Simulation summary

r2SCAN meta-GGA predicts that diffusion of the F_O-Va_O complex in zircon-type hafnium silicate (path: the lowest for long-range travel, charge +1) (remark: a rival form or path lies close; not checked against measurements) has a ΔP_min, lowest principal value of the transition-state elastic dipole tensor less the orientational average of the ground-state one (P > 0 for expansion) of -3.1 eV, a ΔP2 (ΔP1 ≤ ΔP2 ≤ ΔP3), principal values of the saddle-point elastic dipole minus the orientation-averaged ground-state dipole, positive = expansive of -1.7 eV and a highest principal value of the activation elastic dipole tensor (saddle point minus orientation-averaged ground state, positive for expansion) of 5.0 eV.

HSE06 hybrid DFT predicts that diffusion of the As_C-Va_C complex in cubic diamond (carbon) (path: the lowest for long-range travel, charge -1) (remark: depends on the cell's size; a rival form or path lies close; the same calculation in r2SCAN missed its lab check) has a ΔP_min, lowest principal value of the transition-state elastic dipole tensor less the orientational average of the ground-state one (P > 0 for expansion) of -24.3 eV, a ΔP2 (ΔP1 ≤ ΔP2 ≤ ΔP3), principal values of the saddle-point elastic dipole minus the orientation-averaged ground-state dipole, positive = expansive of 24.5 eV and a highest principal value of the activation elastic dipole tensor (saddle point minus orientation-averaged ground state, positive for expansion) of 46.9 eV.

r2SCAN meta-GGA predicts that diffusion of interstitial Al in monoclinic hafnia (path: the lowest for long-range travel within one plane, charge +3) (remark: not checked against measurements) has a ΔP_min, lowest principal value of the transition-state elastic dipole tensor less the orientational average of the ground-state one (P > 0 for expansion) of -13.2 eV, a ΔP2 (ΔP1 ≤ ΔP2 ≤ ΔP3), principal values of the saddle-point elastic dipole minus the orientation-averaged ground-state dipole, positive = expansive of 9.7 eV and a highest principal value of the activation elastic dipole tensor (saddle point minus orientation-averaged ground state, positive for expansion) of 18.0 eV.

HSE06 hybrid DFT gives diffusion of interstitial Hf in aluminum nitride (AlN) (path: the lowest for long-range travel within one plane, charge +2) (remark: a rival form or path lies close; not checked against measurements) a ΔP_min, lowest principal value of the transition-state elastic dipole tensor less the orientational average of the ground-state one (P > 0 for expansion) of -8.4 eV, a ΔP2 (ΔP1 ≤ ΔP2 ≤ ΔP3), principal values of the saddle-point elastic dipole minus the orientation-averaged ground-state dipole, positive = expansive of 0.5 eV and a highest principal value of the activation elastic dipole tensor (saddle point minus orientation-averaged ground state, positive for expansion) of 7.8 eV.